Computed values

Compound	Symmetry	Case	Method	Remark	Orientationally averaged effective hole mass (harmonic average) [m_e]
lanthanum yttrium aluminum oxide LaYAl2O6	Imm2, #44	pressure: 9 GPa	vdW-DF-cx	doubtful	1.037
AuGaS2	I-42d	on the lattice of AgGaS2	DFT-r2SCAN	-	0.188